DFT results

Within r2SCAN meta-GGA, TaNb₂O₆ in P4₂/mnm is found to have a shear modulus of elasticity of 106 GPa and a Young's modulus E of 277 GPa. Na₂LiP₃O₉·4H₂O in P-1 was studied in r2SCAN+rVV10, where its shear modulus of elasticity equals 17 GPa and its Young's modulus E equals 45 GPa. CaNi₄B₄ in P4₂/n was studied in r2SCAN meta-GGA, where its shear modulus of elasticity equals 79 GPa and its Young's modulus E equals 209 GPa. Sc₂IrGe₂ in C2/m was studied in r2SCAN meta-GGA, where its shear modulus of elasticity equals 57 GPa and its Young's modulus E equals 147 GPa. BaB4O7 in Pnma was studied in r2SCAN meta-GGA, where its shear modulus of elasticity equals 127 GPa and its Young's modulus E equals 307 GPa. Within r2SCAN meta-GGA, baddeleyite (ZrO₂) is found to have a shear modulus of elasticity of 92 GPa and a Young's modulus E of 236 GPa. In the lab, it shows a shear modulus of 97 GPa (baddeleyite) and a Young's modulus of 241 GPa (monoclinic). GeAs₂Te₄ in R-3m was studied in r2SCAN meta-GGA, where its shear modulus of elasticity equals 17.9 GPa and its Young's modulus E equals 43.9 GPa. ZnIn₂Se₄ in I-4 was studied in r2SCAN+rVV10, where its shear modulus of elasticity equals 20 GPa and its Young's modulus E equals 51 GPa. Sc2GeTe4 in C2/m was studied in r2SCAN+rVV10, where its shear modulus of elasticity equals 25 GPa and its Young's modulus E equals 63 GPa. RbBaSiO3(OH) in P21 was studied in r2SCAN meta-GGA, where its shear modulus of elasticity equals 29 GPa and its Young's modulus E equals 74 GPa. Within r2SCAN+rVV10, wurtzite CdS in P63mc is found to have a shear modulus of elasticity of 16 GPa and a Young's modulus E of 44 GPa. As measured, it has a shear modulus of 15 GPa and a Young's modulus of 42 GPa (hexagonal, 293 K, polycrystal average from single-crystal data). beta-V₂O₅ was studied in r2SCAN+rVV10, where its shear modulus of elasticity equals 48 GPa and its Young's modulus E equals 115 GPa.